Calculated properties

r²SCAN run on HfO2 (space group Pca21), F on O's site, on the 4a site with 3 Hf + 1 O neighbours at a mean 2.21 Å finished: r_min(F–Hf), charge state q = 0 = 2.19 Å, distance of the F atom from the lattice site, charge 0 = 0.05 Å, r_min(F–Hf), charge state q = -1 = 2.20 Å, distance of the F atom from the lattice site, charge -1 = 0.08 Å
DD-RSH-CAM run on HfZrO4 (space group Cmmm), F_i (remark: the guest may have taken a host atom's site) finished: r_min(F–Hf), charge state q = +1 = 2.20 Å